Formula  Symmetry  System  Functional  Result
orthorhombic LuFeO₃  Pnma, No. 62  -  HSE06 hybrid DFT  electronic contribution to the dielectric constant 5.00; index of refraction (n) 2.24; optical birefringence 0.059; sub-bandgap reflectance 0.146; electronic polarizability α_e 7.48 Å³ per formula unit
Mg₆PdO₈  Fm-3m, No. 225  300 K  r2SCAN meta-GGA  frequency at which the normalised accumulated lattice thermal conductivity for 100 nm crystallites reaches 50% 146 cm⁻¹; frequency at which the normalised accumulated lattice thermal conductivity for 100 nm crystallites reaches 90% 394 cm⁻¹